lithium vanadium aluminum oxide (Li₂VAlO₄) (Pmmn, No. 59)
functional: DFT-PBEsol
lattice parameter along the a axis: 4.033 Å
length of lattice vector b: 6.510 Å
cell parameter along the c axis: 5.899 Å
crystal density: 3.341 g/cc
mean nearest-neighbour distance: 1.866 Å
smallest interatomic separation: 1.790 Å

GaInSSe (P3m1, No. 156), freestanding sheet, 1 layer
functional: PET-OMAD-S+D3(BJ) (machine-learned potential)
cleavage energy: 0.5 J m⁻²

WSSe (P3m1, No. 156), point defect As_S (site 1 of 4), 1 in 16
functional: PET-OMAD-S+D3(BJ) (machine-learned potential)
ΔE_sub: 1.7 eV

lithium cobalt chloride (Li₆CoCl₈) (I4/mmm, No. 139), point defect Ni_Li, 1 in 12
functional: DFT-PBEsol
total spin moment per cell: 6.999 μB
maximum spin magnetic moment on a single atom: 2.295 μB

SnPbGe2Se4 (Pm)
functional: DFT (LDA)
V/N: 24 Å³ per atom

lithium niobium bismuth oxide (Li₂NbBiO₆) (R-3, No. 148), (11-20) surface plane, 10.4 Å film
functional: DFT-PBE
remark: doubtful: it includes the strain energy of another functional's geometry
γ_surf: 0.9 J m⁻²

intermetallic GaAl₅ (C2/m, No. 12)
functional: DFT (LDA)
density of states within about 0.4 eV of the Fermi energy: 0.406 states/eV per atom

CoAg (P-6m2), (11-20) surface, 8.0 Å film
functional: DFT-PBEsol
vacuum work function: 4.3 eV

beryllium zinc cadmium oxide (Be₁₀ZnCdO₁₂) (P1, No. 1)
functional: r2SCAN+rVV10
computed E_gap: 3.8 eV

(001) alpha-cristobalite silicon(IV) oxide surface, 5.3 Å film
functional: HSE06@PBE
IP: 9.0 eV
experiment: SiO2 (amorphous): ionisation energy 9.4 eV

(11-20) ordered Mg₀.₅Cd₀.₅Se surface (P3m1, No. 156), 4.3 Å film
functional: DFT-PBE
IP: 6.2 eV

(11-20) intermetallic ZnAl surface (R-3m, No. 166), 4.3 Å film
functional: WC
remark: doubtful: the k-mesh, or the interpolation on it, may be too coarse
density of states within about 0.2 eV of the Fermi energy: 0.426 states/eV per atom

HfTiSi2O8 (I-4m2)
functional: r2SCAN0
computed max. energy gap near EF: 5.305 eV
computed occupied-unoccupied gap: 5.305 eV

(001) clinoenstatite-type magnesium metagermanate surface, 7.6 Å film
functional: PET-MAD-S 1.6 (machine-learned potential)
γ_surf: 1.5 J m⁻²

BiSb₃Te₆ (Cm, No. 8), freestanding sheet, 1 layer
functional: HSEsol
CBM depth below vacuum: 4.3 eV

rubidium selenide (Rb₂Se₃) (Cmc2₁, No. 36)
functional: HSE06@PBE
computed direct band gap: 1.462 eV